Calculated properties

[PBEsol+DMFT] Cd3Mn2SeTe4 [I-4m2] (remark: not the ground state): largest lasting moment of a d shell in the paramagnet = 4.824 μB, largest instantaneous moment of a d shell = 4.842 μB
[PBEsol+DMFT] MnLaSi [P4/nmm]: largest lasting moment of a d shell in the paramagnet = 2.189 μB, largest instantaneous moment of a d shell = 2.780 μB
[PBEsol+DMFT] Zn4Ni2Y [I4/mmm]: largest lasting moment of a d shell in the paramagnet = 0.096 μB, largest instantaneous moment of a d shell = 0.969 μB, mass enhancement of the quasiparticles = 1.300
[PBEsol+DMFT] MoSi2C3 [P3m1]: largest lasting moment of a d shell in the paramagnet = 0.163 μB, largest instantaneous moment of a d shell = 1.748 μB, mass enhancement of the quasiparticles = 1.132
[PBEsol+DMFT] ordered MoS0.5Te1.5 [P-3m1], biaxial ε_∥ = -1%, (0001) plane: largest lasting moment of a d shell in the paramagnet = 0.076 μB, largest instantaneous moment of a d shell = 1.776 μB
[PBEsol+DMFT] MnScAsO [P4/nmm], +1% biaxial strain parallel to (001), zero out-of-plane strain: largest lasting moment of a d shell in the paramagnet = 3.298 μB, largest instantaneous moment of a d shell = 3.515 μB
[PBEsol+DMFT] Nb2PtS4Se2 [C2/m]: largest lasting moment of a d shell in the paramagnet = 0.016 μB, largest instantaneous moment of a d shell = 1.655 μB, mass enhancement of the quasiparticles = 1.042
[PBEsol+DMFT] Nb2Ta [C2/m]: largest lasting moment of a d shell in the paramagnet = 0.149 μB, largest instantaneous moment of a d shell = 1.737 μB, mass enhancement of the quasiparticles = 1.079
[PBEsol+DMFT] Ga6NiCa [P4/mmm]: largest lasting moment of a d shell in the paramagnet = 0.031 μB, largest instantaneous moment of a d shell = 0.958 μB, mass enhancement of the quasiparticles = 1.031
[PBEsol+DMFT] Ta7Ni [P4/mmm]: largest lasting moment of a d shell in the paramagnet = 0.049 μB, largest instantaneous moment of a d shell = 1.079 μB, mass enhancement of the quasiparticles = 1.032
[PBEsol+DMFT] Al3NiHf2 [R-3m]: largest lasting moment of a d shell in the paramagnet = 0.079 μB, largest instantaneous moment of a d shell = 1.021 μB, mass enhancement of the quasiparticles = 1.061
[PBEsol+DMFT] Co5Nb [P-62m], lattice fixed to that of MnCo5: largest lasting moment of a d shell in the paramagnet = 0.298 μB, largest instantaneous moment of a d shell = 1.722 μB, mass enhancement of the quasiparticles = 1.536
[PBEsol+DMFT] MoSiN2 [P3m1]: largest lasting moment of a d shell in the paramagnet = 0.055 μB, largest instantaneous moment of a d shell = 1.764 μB, mass enhancement of the quasiparticles = 1.142
[PBEsol+DMFT] NiCrBaAs2 [I-4m2], under 8 GPa pressure: largest lasting moment of a d shell in the paramagnet = 1.753 μB, largest instantaneous moment of a d shell = 2.643 μB, mass enhancement of the quasiparticles = 3.092
[PBEsol+DMFT] cubic Laves phase Co2Zr, under uniaxial strain of -0.8% in the [001] direction: largest lasting moment of a d shell in the paramagnet = 0.231 μB, largest instantaneous moment of a d shell = 1.479 μB, mass enhancement of the quasiparticles = 1.411
[PBEsol+DMFT] RuTi2 [P4/mmm]: largest lasting moment of a d shell in the paramagnet = 0.203 μB, largest instantaneous moment of a d shell = 1.674 μB, mass enhancement of the quasiparticles = 1.179
[PBEsol+DMFT] AlGaFe [I4mm]: largest lasting moment of a d shell in the paramagnet = 0.186 μB, largest instantaneous moment of a d shell = 1.656 μB, mass enhancement of the quasiparticles = 1.468
[PBEsol+DMFT] barium cuprate [Cmmm]: largest lasting moment of a d shell in the paramagnet = 0.099 μB, largest instantaneous moment of a d shell = 0.674 μB, mass enhancement of the quasiparticles = 1.223
[PBEsol+DMFT] W2Ti [Fd-3m]: largest lasting moment of a d shell in the paramagnet = 0.059 μB, largest instantaneous moment of a d shell = 1.593 μB, mass enhancement of the quasiparticles = 1.064
[PBEsol+DMFT] NbTiBa2O6 [Fm-3m], under 4 GPa pressure: largest lasting moment of a d shell in the paramagnet = 0.148 μB, largest instantaneous moment of a d shell = 1.426 μB, mass enhancement of the quasiparticles = 1.236
[PBEsol+DMFT] AlTiN2 [I41/amd]: largest lasting moment of a d shell in the paramagnet = 0.139 μB, largest instantaneous moment of a d shell = 1.432 μB, mass enhancement of the quasiparticles = 1.239
[PBEsol+DMFT] BiIr2Ti2Sb [P-4m2]: largest lasting moment of a d shell in the paramagnet = 0.035 μB, largest instantaneous moment of a d shell = 1.578 μB
[PBEsol+DMFT] NbZrGe2Sb2 [P4mm]: largest lasting moment of a d shell in the paramagnet = 0.067 μB, largest instantaneous moment of a d shell = 1.732 μB, mass enhancement of the quasiparticles = 1.038
[PBEsol+DMFT] Pb3Co2Mn [Cmmm]: largest lasting moment of a d shell in the paramagnet = 3.416 μB, largest instantaneous moment of a d shell = 3.578 μB